Calculated properties

formula	space group	case	method	remark	result
NO/OH:4H-SiC(0001), with each top-layer Si bonded to a single OH	-	intact molecule, surface coverage 1.02 nm^-2	HSE06-D3//r2SCAN+rVV10	not checked against measurements; an idealized termination	binding energy to the surface (negative if bound) -0.13 eV
zinc blende GaN with Er on 41.7% of the cation sites	-	stress-free, one quasi-random Ga28Er20N48 cell	r2SCAN+rVV10	the same calculation in HSE06 missed its lab check; 4f levels left out	calculated energy gap (counting any defect levels) 2.04 eV
hexagonal lanthana	P-3m1	(Zn_{La} + Vac_{La}) complex, at the energy minimum of the migration path	DFT (PBEsol)	the pair may not be bound; a rival form or path lies close; not checked against measurements	V_rel (q = -4, E_F = VBM) 3.6 Å3; V_rel (q = -4, E_F = CBM) 2.3 Å3
Al2O3/In0.5Ga0.5As(110) interface	-	As atom (bonded to 1 Al at 2.45 Å, 2 Ga at 2.57 Å and 1 In at 2.67 Å; 0.7 Å into the In0.5Ga0.5As from the interface) in a stack	PBEsol ΔSCF on HSE06 geometries	atoms' shifts narrowly missed their lab check; one small model of the interface; the alloy is an ordered stand-in	core-level shift (CLS) of As 3d from its mean binding energy at interior sites of the In0.5Ga0.5As 0.19 eV; ΔE_B(As 3d, initial state) relative to the In0.5Ga0.5As interior mean 0.09 eV; final-state part of the As 3d CLS (vs. In0.5Ga0.5As interior mean) 0.10 eV
methylated amorphous SiO2 with 2.8 × 10¹⁴ Si-CH3/cm² and 1.4 × 10¹⁴ OH/cm² (SiOCH model)	-	reaction O-H* + Ru(EtCp)2 → O-Ru(EtCp)* + EtCpH (Ru(EtCp)2 = bis(ethylcyclopentadienyl)ruthenium) at a full inhibitor layer of butanoic acid (bound by nPrCOOH + OH* → C4H7O2* + H2O; 0.7 per nm²), 10 Pa gas pressure, 1.45 nm² cell	transition-state theory on ωB97M-V//r2SCAN+rVV10	not checked against measurements; one patch of a glass that a learned potential made; the slab may have a lower form; with estimated vibrations	log10 of the net rate per site in s⁻¹ at 150 °C, for this reaction in the absence of competing ones -25.7; log10 of the net rate per site in s⁻¹ at 250 °C, for this reaction in the absence of competing ones -20.2; log10 of the net rate per site in s⁻¹ at 350 °C, for this reaction in the absence of competing ones -16.9
the reaction MoO2(acac)2* → MoO2(CH3C(O)CC(CH3)O)(acac)* + H* on Mo(110) precovered with 9.1 H per nm²	-	1.75 nm² cell, acac: acetylacetonate	optB88-vdW//rev-vdW-DF2	the same calculation in rev-vdW-DF2 missed its lab check on clean surfaces' barriers	E_TS − E_IS, with the adsorbed reactant as initial state 0.71 eV; apparent activation energy relative to the gas-phase reactant -4.88 eV; ΔE_TS relative to the clean surface (gas-phase reference for both) 0.39 eV
*Al(CH3)BrCl → *Al(CH3)Br + *Cl on Al3Ti(110) (Al-terminated)	-	-	harmonic transition-state theory on RPBE//rev-vdW-DF2	-	log10(k_1/s⁻¹), forward step, T = 200 °C 10.6; log10(k_1/s⁻¹), forward step, T = 300 °C 11.0; log10(k_1/s⁻¹), forward step, T = 400 °C 11.3; log10(k_rev/s⁻¹) at 300 °C, per site at unit coverages 11.9; base-10 logarithm of the reactive sticking coefficient at 300 °C 0.0
Na–Bi pair (neutral atoms, isolated)	-	lowest-energy state found, μ > 0 for Bi(δ+) polarity	scalar-relativistic r2SCAN	-	dipole moment at R = 0.25 Å -3.68 D; dipole moment at R = 0.3 Å -2.58 D; dipole moment at R = 0.35 Å -0.89 D; dipole moment at R = 0.4 Å 0.31 D; dipole moment at R = 0.45 Å 1.40 D; dipole moment at R = 0.5 Å 2.36 D
the gas-phase reaction MoOF4 + Si(NH2)(OSiH3)3 → Mo(NHSi(OSiH3)3)(OH)F4	-	second reactant: a molecular model of an amino group on oxide; surface modeled: silicon oxynitride	PBE0-D3(BJ)//ωB97X-D3(BJ)	not checked against measurements	ΔH of reaction at 298 K 40.0 kJ/mol
cadmium telluride	-	migration of the H interstitial, path: the lowest for long-range travel, charge +1	HSE06 hybrid DFT	not checked against measurements	lowest principal value of the elastic dipole difference, saddle point minus orientation-averaged ground state (positive = expansive) -6.3 eV; second-largest eigenvalue of the migration dipole tensor P_sad − ⟨P_gs⟩, ground state averaged over its orientations, positive sign for dilation -1.3 eV; maximum eigenvalue of the elastic dipole difference P_saddle − ⟨P_gs⟩, with ⟨ ⟩ the average over orientations (positive = expansive) -1.1 eV
amorphous ternary oxide containing indium and gallium in a mole ratio of 1 to 5	-	O atom (bonded to 4 Ga at 1.88 to 2.30 Å), undefected host, quenched structure no. 1	r2SCAN meta-GGA	such values missed their lab check; a learned potential made the glass	electric quadrupole coupling constant C_Q of the O-17 nucleus -4.06 MHz; η_Q 0.45
third transition state in the aqueous cleavage of the Ge-Ge bond of Ge(GeH3)(OH)2-GeH3 (a cluster model of germanium) by water (helped by F⁻)	-	3 further explicit waters, etchant at 1 mol/L, direct path with no adduct; at this point: H transfer	ωB97M-V/SMD//B3LYP-D4	-	IAO charge on the central Ge atom 1.32 e; leaving Ge atom charge (IAO) -0.20 e